Crystal  Space group  System  Method  Result
In4CN3  Pm-3m  As substituting for C, 1 in 4  DFT (PBEsol)  density of states within about 0.4 eV of the Fermi level 0.302 states/eV per atom
Al4CuPt  #123  -  r2SCAN+rVV10  density of states within about 0.4 eV of the Fermi level 0.332 states/eV per atom
Li2ClBr  #123  neutral Cl-on-Br antisite, calculated in a cell of 32 atoms  DFT (PBE)  calculated widest gap near the Fermi level 5.397 eV; calculated gap between filled and empty levels 5.397 eV
Mo3Nb2(100) slab  #12  slab thickness = 13.0 Å  DFT-LDA  density of states within about 0.2 eV of the Fermi level 0.749 states/eV per atom